At the r2SCAN-D4/SMD//B3LYP-D4 level, aqueous Ge-Si scission with HF₂⁻ as the etching species (Ge(OH)₂F-SiH₃ cluster for SiGe) (microsolvated by 3 extra waters, 1 mol/L etchant, associative route, not the most favorable path found) (remark: this method missed its lab check; ωB97M-V's barriers for Ge and SiGe are far above those from measured etch rates) shows a Gibbs energy barrier at 25 °C (largest rise from the reactants or any minimum reached first) of 140.4 kJ/mol.
At the r2SCAN on HSE06 geometries level, Ge on Si's site next to a vacancy of Si in diamond cubic Si (Fd-3m) (charge +1, spin 1/2, about Cs symmetry, nucleus: Si with 4 Si at 2.35 to 2.36 Å, 3.84 Å from the atom with the most spin, mean of 2 alike) (remark: sensitive to the k-mesh; the isotropic part lacks core polarization) shows an isotropic ²⁹Si hyperfine coupling a of -29.9 MHz and an axial ²⁹Si hyperfine coupling b (A∥ = a + 2b) of -4.66 MHz.
At the PW6B95-D3(BJ)//ωB97X-D3(BJ) (ωB97X-V for some structures) level, the gas-phase silylation MoCl4 + SiH2Cl2 → Mo(SiHCl2)Cl3 + HCl (remark: not checked against measurements) shows an activation enthalpy at 298 K (from separated reactants, triplet path) of 135.6 kJ/mol.
At the r2SCAN+rVV10 level, one CH4 molecule on free-standing graphene with a six-atom hole (one ring) whose 6 rim atoms each carry one H (at the transition state for passing through) shows a distance of its centre of mass from the sheet's mid-plane of 0.28 Å, a lateral distance of its centre of mass from the defect's centre of 0.14 Å, a Bader charge of the molecule of 0.02 e, a shortest distance from the molecule's H to the sheet's H of 1.59 Å, a shortest distance from the molecule's C to the sheet's H of 2.06 Å and a longest C-H bond length in the molecule of 1.087 Å.
At the ωB97M-V//ωB97X-D3(BJ) level, the gas-phase dissociative ionization e⁻ + HfEt(NMe2)3 → HfEt(NMe2)2⁺ (rearranged) + NMe2 + 2 e⁻ (remark: not checked against measurements) shows a thermochemical threshold energy at 0 K of 9.54 eV.
At the scalar-relativistic LDA level, an isolated system of one neutral chlorine atom and one neutral gold atom (lowest state found, head-on (180° c.m. scattering), c.m. energies) (remark: not checked against measurements) shows a distance of closest approach (at 1 eV) of 1.684 Å, a distance of closest approach (at 3 eV) of 1.627 Å, a distance of closest approach (at 10 eV) of 1.496 Å, a distance of closest approach (at 30 eV) of 1.310 Å, a distance of closest approach (at 100 eV) of 1.063 Å and a distance of closest approach (at 300 eV) of 0.840 Å.
According to r2SCAN, interstitial H near the interface of amorphous SiO2 on amorphous InGaZnO4 (model 2) (0.2 Å into the amorphous InGaZnO4 from interface 1, bonded to 1 O at charge +1, bonded to 1 In + 1 Zn at charge -1) (remark: one site in one model; shallow levels aren't counted; includes a wider rearrangement of the stack) has a stable charge across the gap of amorphous InGaZnO4 of 1 e.
At the PBE0-D3(BJ)/SMD//B3LYP-D4 level, aqueous Zr-O scission with HF as the etching species (ZrF₃-OZr(OH)₃ cluster for ZrO₂) (3 additional explicit water molecules, 1 M etchant, pathway in which the metal first binds the incoming group) (remark: this method missed its lab check; the change with temperature is unreliable; another path, with a much lower barrier, may be taken instead; the metal has fewer neighbors than in many solids, so may react far more easily than its film; the metal may hold too few waters; ωB97M-V's barriers on metals are below measured ones; forms with a further bridge, which can be much lower, were left out) shows a log10 of the Eyring rate per bond in s⁻¹ (80 °C, 1 mol/L of etchant) of 5.4.
According to HSE06 on r2SCAN geometries, a Zn atom (bonded to 4 O; to 5 O without the defect; 2.21 Å from the defect) at interstitial H (charge -1; as a hydroxyl; nearest metals Zn at 2.2 Å, Zn at 2.3 Å, In at 2.5 Å, In at 2.6 Å and In at 2.7 Å) in melt-quenched amorphous InGaZnO₄ (quench rate 270 K/ps) (remark: such values missed their lab check; a learned potential made the glass; metals trap two of the electrons, and in HSE06 such forms are almost never as stable as charge +1; includes a lasting rearrangement of the glass) has a quadrupole coupling C_Q of ⁶⁷Zn of -22.2 MHz.
At the r2SCAN level, an In atom (neighbours O at 2.00, 2.10, 2.12 and 2.21 Å; H at 1.96 Å; nearest metal In at 3.05 Å; 1.96 Å from the defect) at an O vacancy holding one H (charge +1; as H on metal; the missing O was bonded to 4 In; nearest metals In at 2.2 Å, In at 2.2 Å, In at 2.3 Å, In at 2.3 Å and In at 3.4 Å) in amorphous phase of In-Ga-Zn-O with 10:1:1 cation stoichiometry (remark: not checked against measurements; a learned potential made the glass; without the cell's charged background, about 0.2 eV higher per unit of positive charge; with the core hole its sign may differ) shows an initial-state In 1s binding-energy shift (relative to its element's mean in the defect-free film) of 0.34 eV and an initial-state In 1s binding-energy shift (relative to the same atom without the defect) of 0.38 eV.
At the rev-vdW-DF2 level, surface decomposition of HN(CH₃)₂* to N(CH₃)₂* + H* on the Al termination of Al₃Ti(110) shows a N-H distance in the transition state (breaking bond) of 1.57 Å, a magnitude of the transition state's imaginary frequency (rigid slab) of 1140 cm-1, a net Bader charge on the adsorbate in the transition state of -1.03 e and a zero-point correction to the forward barrier of -0.26 eV.
At the r2SCAN+rVV10 level, a single Ru atom adsorbed on Rh(111) at a biaxial strain of −1.5% (remark: not checked against measurements; the slab's magnetism may be an artefact) shows a hopping diffusion barrier in the easiest direction of 0.136 eV.
According to r2SCAN+rVV10//rev-vdW-DF2, PF₃-covered Co/Si-terminated CoSi₂(110) (slab cell with a surface area of 1.21 nm²) (remark: not checked against measurements; at best metastable in rev-vdW-DF2; a forced packing, past saturation) has a mean adsorption energy per adsorbate (negative if bound) (6.6 per nm²) of -1.14 eV.
According to r2SCAN+rVV10, bromine-modified amorphous HfO₂ in which 1.7 out of 6.7 OH per nm² have been substituted by Br (1.20 nm² slab cell) (remark: a rebuilt layer, which a real surface needn't reach; from a provisional projection; one patch of a glass that a learned potential made) has a mean ICOHP of the intact back bonds to O before the modification (surface Hf bonded to 1 Br of the added atoms) of -4.64 eV and a mean ICOHP of the intact back bonds to O after the modification (surface Hf bonded to 1 Br of the added atoms) of -4.51 eV.
At the r2SCAN level, Hf on Al's site next to interstitial O in alpha-Al2O3 (R-3c) (charge +1, C1 symmetry, atom: the defect's O, with 1 O, 1 Al and 1 Hf as neighbours) shows an on-site force constant (stiffest axis, with all other atoms held) of 44.2 eV/Å², an on-site force constant (middle axis, with all other atoms held) of 26.6 eV/Å² and an on-site force constant (softest axis, with all other atoms held) of 10.1 eV/Å².
According to LDA, anatase TiO₂ co-doped with 4 Sc and 4 Sb on Ti sites per 8 formula units (lowest-energy arrangement identified, zero stress, space group I4̄m2, ideal anatase setting with a ≤ b, monodomain, clamped (constant-strain) response at 0 K) (remark: the same calculation in r2SCAN+rVV10 missed its lab check) has a mean static permittivity of 9.94, a static permittivity along a of 10.7, a static permittivity along b of 10.7 and a static permittivity along c of 8.51.
At the RPBE//rev-vdW-DF2 level, HCl adsorbed on Mo(110) precovered with 8.0 N per nm² (1.12 nm² cell) (remark: the same calculation in rev-vdW-DF2 missed its lab check on clean surfaces; an adsorbed state may be short-lived; it binds differently on the clean surface) shows a change in adsorption energy from the clean surface (positive if weaker) of 0.01 eV.
At the PBEsol level, the band of the symmetric N-H stretch of weakly hydrogen-bonded NH2 bonded to Si (5 modes per cell) at the reacting site before the step N-H* + Hf(NMe2)4 → N-Hf(NMe2)3* + HNMe2 on β-Si₃N₄(0001) with NH₂ and NH coverages of 6.0 and 6.0 nm⁻² (1.5 nm² per periodic cell) (remark: not checked against measurements) shows an infrared intensity (per cell, field normal to the surface) of 10 km/mol.
According to r2SCAN+rVV10, wz-ZnO:Na,Ga with 4.17% Na and 4.17% Ga as percentages of all cation sites (fully relaxed, single Zn₄₄Na₂Ga₂O₄₈ SQS) (remark: not checked against measurements) has a static permittivity perpendicular to c (at fixed strain) of 8.59 and a static permittivity along c (at fixed strain) of 9.44.
According to DLPNO-CCSD(T)/CBS//B3LYP-D4 plus ωB97M-V/SMD solvation, the aqueous cleavage of the B-O bond of BF2-OSi(OH)3 (a cluster model of borosilicate glass) by F⁻ (3 further explicit waters, etchant at 1 mol/L, associative path) (remark: this method missed its lab check) has a Gibbs energy of the reactant complex relative to the separated reactants (25 °C) of 21.2 kJ/mol, a Gibbs energy of the first intermediate relative to the separated reactants (adduct, 25 °C) of -40.7 kJ/mol, a Gibbs energy of the second transition state relative to the separated reactants (H transfer, 25 °C) of 37.7 kJ/mol, a Gibbs energy of the second intermediate relative to the separated reactants (adduct, 25 °C) of 7.6 kJ/mol, a Gibbs energy of the third transition state relative to the separated reactants (B-F forms and B-O breaks, 25 °C) of 58.7 kJ/mol and a Gibbs energy of the product complex relative to the separated reactants (25 °C) of -67.6 kJ/mol.
At the ωB97M-V//ωB97X-D3(BJ) level, the gas-phase dissociation InMe2(dmp)⁻ (rearranged) → InMe2⁻ + dmp (dmp: 3-dimethylaminopropyl) (remark: not checked against measurements; the ion is at best metastable; a dipole-bound anion wouldn't show in this basis) shows a dissociation energy at 0 K of 1.64 eV.
At the ωB97X-D3(BJ) level, gaseous MoClBr (name: bromochloromolybdenum) shows a Mo-Cl distance of 2.264 Å, a Mo-Br distance of 2.405 Å and a Br-Mo-Cl angle of 131 degrees.
According to r2SCAN, an In atom (neighbours O at 2.05, 2.19, 2.23, 2.24 and 2.37 Å; H at 1.78 Å; nearest metal Zn at 3.14 Å; 1.78 Å from the defect) at interstitial H (charge -1; as H on metal; nearest metals In at 1.8 Å, In at 2.0 Å, In at 2.9 Å, Zn at 3.0 Å and Zn at 3.0 Å) in amorphous phase of In-Ga-Zn-O with 1:1:2 cation stoichiometry (remark: such values missed their lab check, which had only other elements; a learned potential made the glass; usually not the lowest form at this charge; includes a lasting rearrangement of the glass) has a quadrupole coupling C_Q of ¹¹⁵In of -342 MHz and a field-gradient asymmetry η of 0.47.
At the r2SCAN with HSE06 band edges level, Cu replacing Si in ordered Ge₀.₂₅Si₀.₇₅ (P4̄m2) (ordered alloy, Wyckoff position 2g with 2 Si and 2 Ge neighbors at an average distance of 2.38 Å) (remark: less sure for a partly filled d or f shell; a charge may not be stable; this method missed its lab check) shows a transition level above valence band (-1/-2) of 0.88 eV and a transition level below conduction band (-1/-2) of 0.04 eV.
At the rev-vdW-DF2//PBE0-D3(BJ) level, the gas-phase reaction Ta(N(CH3)2)5 → TaH(N(CH3)2)4 + CH3NCH2 (remark: the same calculation in ωB97M-V missed its lab check on main-group barriers; the saddle lies below the separated products) shows an activation enthalpy at 298 K (one step) of 145.3 kJ/mol.
At the ωB97M-V level, the gas-phase reaction AlH2I → AlH + HI shows a magnitude of the transition state's imaginary frequency of 659 cm-1, a Al-H distance in the transition state (breaking bond) of 1.727 Å, a Al-I distance in the transition state (breaking bond) of 3.019 Å and a I-H distance in the transition state (forming bond) of 1.908 Å.
According to r2SCAN+rVV10//rev-vdW-DF2, the reaction CH2NH2* → CHNH2* + H* on Ni-terminated δ-Ni2Si(100) (axes b < a < c) (remark: the same calculation in rev-vdW-DF2 missed its lab check) has an activation barrier from the adsorbed reactant of 0.79 eV.
According to CCSD(T)//ωB97X-D3(BJ), vapor-phase SiF₂ insertion into a bond of HfCl₄ producing Hf(SiClF₂)Cl₃ (remark: the same calculation in ωB97M-V missed its lab check on transition metals' reaction enthalpies; the bond is only partly broken in the product) has a reaction enthalpy at 298 K of -20.4 kJ/mol.
At the r2SCAN+rVV10 level, the reaction O-H* + (O)2SiH(NMe2)* → (O)3SiH* + HNMe2 (later ligand exchange; following O-H* + SiH(NMe2)3 → O-SiH(NMe2)2* + HNMe2 and then O-H* + O-SiH(NMe2)2* → (O)2SiH(NMe2)* + HNMe2; the grafted Si is bonded to two O of the surface) on amorphous SiO2 with 4.1 OH per nm² (1.45 nm² cell) (remark: may be largely strain; one patch of a glass that a learned potential made) shows a length of the new Si-O bond in the product of 1.66 Å.
At the LDA level, tetragonal (P42/nmc) ZrO₂ doped with 6.25 at.% Ti (cation basis) (epitaxially strained to the (001) plane of the polar phase at 0% biaxial strain, in its own lowest-energy orientation, single Zr₃₀Ti₂O₆₄ SQS) (remark: the same calculation in r2SCAN+rVV10 missed its lab check) shows an energy relative to the polar Pca21 film of 16.3 meV per formula unit.
According to r2SCAN, P42/nmc Hf₀.₅Zr₀.₅O₂ containing 3.12 cation% Y, 3.12 cation% Ga and compensating vacancies on 1.56% of O sites (fully relaxed, single Hf₁₅Zr₁₅YGaO₆₃ SQS) (remark: not checked against measurements; the tetragonal cell is distorted, and is tetragonal only on average) has a mean optical permittivity of 4.81.
At the rev-vdW-DF2//PBE0-D3(BJ) level, the gas-phase reaction Al(N(CH3)2)(C2H5)2 → AlH(C2H5)2 + CH3NCH2 (remark: not checked against measurements) shows a reaction enthalpy at 298 K of 175.6 kJ/mol.